monoclinic Sc₂InY₂N₅ in C2/m, no. 12 by DFT-PBEsol -> formation energy from the elements -1.48 eV/atom
Heusler FeCo₂Ge in Fm3̄m, no. 225, -0.8% [111] uniaxial strain by DFT-PBEsol -> mean atomic volume 11.2 Å³/atom